| Formula | Symmetry | Case | Method | Remark | Result |
|---|---|---|---|---|---|
| SrF$_{2}$ (111) surface | - | reaction Sr* + 2 F* + 2 CH3COOH(g) → Sr vacancy + Sr(CH3COO)2(g) + 2 HF(g) at a top Sr atom (originally bonded to 7 F), A = 1.29 nm² per surface cell | ωB97M-V//r²SCAN+rVV10 | r2SCAN+rVV10 missed its lab check on which materials etch | overall reaction energy per atom removed 6.06 eV |
| F on O's site in amorphous In-Ga-Zn oxide (In:Ga:Zn = 4:1:1) | - | mean over sites | HISS | a learned potential made the glass; not checked against measurements; the sites that gave a value needn't be typical; some of the neutral vacancies are shallow in r2SCAN, and may ionise in a larger cell | Fermi level, counted upwards from the conduction band minimum, at which the ion takes two electrons and parts into a neutral O vacancy and a distant ion (charge +1) 0.59 eV |
| zinc-blende CdTe | F-43m | F on Te's site, charge -1, C2v symmetry, local vibrational mode: the 2nd highest of 2 | RPBE at r²SCAN's lattice | may lie within the host's longitudinal optical band | harmonic wavenumber (64-site cell, one k-point) 159 cm-1 |
| diamond-cubic Ge | Fd-3m | Al on Ge's site next to interstitial H, at the measured lattice, charge 0, Cs symmetry, local vibrational mode: the 2nd highest of 5, a bend or wag of H across its bonds to Ge and Al | r²SCAN | the cell may be too small; less sure, as it changed much with one k-point | harmonic wavenumber 654 cm-1; harmonic wavenumber (D in place of the defect's H) 498 cm-1 |
| HfF$_{4}$ (-111) surface | - | ligand transfer F* + Si(CH3)4 → CH3* + SiF(CH3)3, which hands CH3 to a top Hf atom (originally bonded to 6 F), A = 1.78 nm² per surface cell | rev-vdW-DF2//r²SCAN+rVV10 | r2SCAN+rVV10 missed its lab check on barriers | activation barrier (from the adsorbed state) 1.41 eV; transition-state energy (relative to the separated reactants) 1.12 eV; reverse barrier (from the adsorbed products) 0.78 eV; overall barrier (largest rise from any state to a later one, desorption included) 1.41 eV |
| As_W point defect in suspended monolayer 2H-WS$_{2}$ | - | - | HSE | not checked against measurements | formation energy when neutral (from solid As and bcc W) 6.00 eV |
| 4H-SiC(000-1):H (1 H per top C) | - | etch step (*Si)3CH + F2(g) → (*Si)2CHF + *SiF (F2 breaking the C-Si back bond), 0.98 nm² slab model | HSE06-D3(BJ)//r²SCAN+rVV10 | on the hexagonally stacked one of this polytype's two terraces | calculated gap of the thin slab with its surface states (before the step) 3.52 eV; highest occupied level of the slab (before the step, relative to vacuum) -4.48 eV; lowest unoccupied level of the slab (before the step, relative to vacuum) -0.96 eV; calculated gap of the thin slab with its surface states (after the step, with any gaseous product gone) 3.47 eV; highest occupied level of the slab (after the step, with any gaseous product gone, relative to vacuum) -5.24 eV; lowest unoccupied level of the slab (after the step, with any gaseous product gone, relative to vacuum) -1.78 eV |
| HfO$_{2}$ (amorphous, surface OH: 6.7 nm⁻²) | - | band of the O-H stretch of weakly hydrogen-bonded OH bonded to two Hf (the higher in wavenumber of 2 such; 2 modes per cell) at the reacting site after the step O-H* + HfCl4 → O-HfCl3* + HCl, A$_{cell}$ = 1.2 nm² | rev-vdW-DF2 | such values missed their lab check in r2SCAN+rVV10; one small patch, and a learned potential made the glass; the product may have lower forms | harmonic wavenumber (intensity-weighted mean) 3612 cm-1 |
| beta-Ga$_{2}$O$_{3}$ | - | Fe$_{Ga}$–Si$_{Ga}$ pair, charge +1, spin 5/2, on the Ga site with 4 O at a mean 1.84 Å and the Ga site with 6 O at a mean 2.00 Å, about Cs symmetry, nucleus: O with 1 Si at 1.65 Å and 1 Fe at 2.10 Å, 2.1 Å from the atom with the most spin | PBEsol on HSE06 geometries | - | isotropic ¹⁷O hyperfine coupling a -9.90 MHz; axial ¹⁷O hyperfine coupling b (A∥ = a + 2b) -2.50 MHz; quadrupole coupling eQVzz/h of ¹⁷O -3.19 MHz; net spin on the atom (in its Voronoi cell) 0.080 electrons |
| Si$_{0.5}$Ge$_{0.5}$(100) with OH bonded to each dimer's Si and H bonded to its Ge, alternating from side to side along the dimer row | - | band of the bend of OH bonded to Si (mixed with the Si-O stretch of OH bonded to Si; motion of the slab's own bonds; one mode per cell) at the reacting site before the step O-H* + Hf(NMe2)4 → O-Hf(NMe2)3* + HNMe2, A$_{cell}$ = 1.2 nm² | GGA-PBEsol | one random arrangement of the alloy | harmonic wavenumber 857 cm-1 |
| Al(N(CH3)3) adsorbed on Al-terminated Ni2Al3(10-11) | - | - | r²SCAN+rVV10//rev-vdW-DF2 | the same calculation in rev-vdW-DF2 missed its lab check | formation energy (against Al(s), CH4(g), NH3(g) and H2(g)) 1.80 eV |
| 4H-SiC:Cd (P63mc, 1.56% of C sites, [Cd] = 7.6×10²⁰ cm⁻³) | - | periodic neutral doping, h-site next to 4 Si atoms, host r2SCAN lattice, site symmetry 3m | r²SCAN | not checked against measurements | mean nearest-neighbor distance of Cd 2.276 Å; shortest nearest-neighbor distance of Cd 2.252 Å; longest nearest-neighbor distance of Cd 2.284 Å; displacement of Cd from the lattice site 0.08 Å; magnetic moment per dopant 2 μB; mean nearest-neighbor distance of the replaced atom in the undoped host 1.886 Å |
| hexagonal La$_{2}$O$_{3}$ with a bare (0001) surface | - | F atom (bonded to 3 La of the surface; F-surface La 2.38 to 2.55 Å) of reacted NF3 (split into NO (with O from the slab, on La and O) and 3 × F (on La)), areal coverage of 0.83 per square nanometer | HSE06 ΔSCF on r²SCAN+rVV10 geometries | its lab check passed, but had no case like this; other products may be lower; a little less sure, as it converged slowly | core-level F 1s binding energy (from the vacuum level of the adsorbate-free surface, calibrated to one measured line) 689.12 eV |
| amorphous In-Ga-Zn oxide (In:Ga:Zn = 2:3:1) | - | Ga atom (neighbours O at 1.84, 1.86 and 1.93 Å; H at 1.58 Å; nearest metal In at 2.90 Å; 1.58 Å from the defect) at an O vacancy with one H 6.0 Å away (charge -1; as H on metal; the missing O was bonded to 1 In and 2 Ga; the metals nearest to the vacant site are In at 2.0 Å, Zn at 2.3 Å, Ga at 2.5 Å, Ga at 3.0 Å and In at 3.1 Å) | HSE06 ΔSCF on r²SCAN geometries | not checked against measurements; a learned potential made the glass; it may ionize in a larger cell; metals trap two of the electrons, and in HSE06 such forms are almost never as stable as charge +1; without the cell's charged background, about 0.2 eV higher per unit of positive charge | core-level Ga 2p binding-energy shift (relative to its element's mean in the defect-free film) 0.11 eV |
| Sn substituting for Cu at the Σ5 (310)[001] symmetric tilt grain boundary in θ-CuAl2 | - | GB solute coverage = 2.2 atoms nm⁻² | PBEsol + Landauer transport | the same calculation in r2SCAN missed its lab check on pure metals' clean boundaries; may include another fault beside the boundary; the solute changed the boundary's structure; may not be converged | specific resistance added to the clean boundary's 0.149 fΩ m²; specific resistance 0.596 fΩ m²; mean electron reflection probability 36.3 %; Landauer conductance per area 0.6093 ×10¹⁵ S/m² |
| Si dangling bond (backed by two O and one Si) with added O near the interface of SiO2 on Si(001) (model 2) | - | depth in a-SiO$_{2}$ = 0.9 Å, relative to interface 1 | r²SCAN | one site in one model; shallow levels aren't counted; a lower structure may be missing; the passivant also bonds to other atoms | stable charge with the Fermi level at the VBM of Si 1 e; stable charge with the Fermi level at the CBM of Si -1 e |
| AlSb | F-43m, cubic | Cu interstitial at the Al-core 30° Shockley partial dislocation, Burgers vector 1/6⟨112⟩, line along ⟨110⟩, glide plane (111), core structure: glide set, with its core atoms paired along the line, one defect per 17.5 Å of line | HSE06 on r²SCAN geometries | the same calculation in r2SCAN missed its lab check in Si; includes the potential of a charged line, which depends on the cell | binding energy to the dislocation (positive if they attract, Fermi level 0.28 eV above the valence band) 0.48 eV; binding energy to the dislocation (positive if they attract, Fermi level 1.35 eV above the valence band) 0.27 eV |
| clean AlN(10-10) surface | - | N atom (bonded to 2 C and Hf) of intact adsorbed Hf(NEtMe)4, areal coverage of 0.59 per square nanometer | r²SCAN on r²SCAN+rVV10 geometries | partly dissociated, with a bond stretched by over 18%; at best metastable, as a reacted form is lower | Bader charge of N (ground state) -1.27 e; Bader charge of N (with the core hole, counting its charge) -1.19 e; adsorbate's gain of Bader electrons with the core hole (which overstates the charge transfer) 0.25 |
| SiO$_{2}$ (amorphous, surface OH: 4.1 nm⁻²) | - | band of the O-H stretch of OH bonded to Si (2 modes per cell) at the reacting site after the step O-H* + O-Ru(C5H5)* → (O)2Ru* + CpH (earlier: RuCp2 binds at O-H and loses Cp as CpH), A$_{cell}$ = 1.5 nm² | r²SCAN+rVV10 | such values missed their lab check in r2SCAN+rVV10; one small patch, and a learned potential made the glass; the product may have lower forms | harmonic wavenumber (intensity-weighted mean) 3843 cm-1; anharmonic wavenumber (Morse estimate) 3659 cm-1; harmonic wavenumber with D in place of H 2799 cm-1 |
| a-InGaO (In:Ga = 1:5) | - | Ga atom (bonded to 4 O; 3.71 Å from the defect) at an O vacancy (charge +2; the missing O was bonded to 1 In and 2 Ga; nearest metals Ga at 2.2 Å, Ga at 2.4 Å, Ga at 2.8 Å, Ga at 2.8 Å and In at 2.9 Å) | r²SCAN | such values missed their lab check; a learned potential made the glass | quadrupole coupling C_Q of ⁷¹Ga 14.9 MHz; field-gradient asymmetry η 0.61 |
| rhombohedral LaAlO3 | R-3c | interstitial H next to interstitial H, charge +2, Ci symmetry, local vibrational mode: the highest of 5, shared by the defect's H and H | r²SCAN | - | harmonic wavenumber 3432 cm-1; harmonic wavenumber (D in place of H at both of the defect's H) 2498 cm-1 |
| Si(111), with one H on each top Si atom, then modified (added HF: 0.9 per nm²) | - | recoil ejection of H from the surface, kick along the outward normal to the H atom, which has 1 H-Si bond to the surface and lies 0.69 Å below the highest atom, 1.15 nm² cell at 0 K | r²SCAN | Bader's method divides the host's own bonds unreliably | mean Bader charge of the Si bonded to it (before the kick) 0.69 e |
| Cl/NH-terminated β-Si$_{3}$N$_{4}$(0001) (6.0 Cl/nm², 6.0 NH/nm²) | - | etch step (*N)2(*NH)SiCl + HF(g) + HF(g) → (*N)(*NH)SiClF + *NH + HF(g) (HF breaking the Si-N back bond (to *N), with a second HF as the proton's relay), 1.50 nm² slab model | rev-vdW-DF2//r²SCAN+rVV10 | r2SCAN+rVV10 missed its lab check on barriers; a higher saddle may lie on the way; the saddle covers only a later part of the step; the saddle covers only part of the step | reverse barrier (from the adsorbed products) 1.28 eV |
| a shorted capacitor of wurtzite Al0.67Sc0.33N (0001) on Pt(111) and under Ti(0001) | - | 8 cation planes thick, ordered alloy with zigzag chains of the rarer cation, fcc Pt and hcp Ti strained to fit the film, single domain, polarized toward the top interface | LDA on r²SCAN+rVV10 geometries | the same calculation in HSE06 missed its lab check; an electrode reconstructed; an interface reacted | electron barrier (interface that the polarization points away from) 1.18 eV; electron barrier (interface that the polarization points toward) 0.55 eV; hole barrier (interface that the polarization points away from) 1.26 eV; hole barrier (interface that the polarization points toward) 1.88 eV |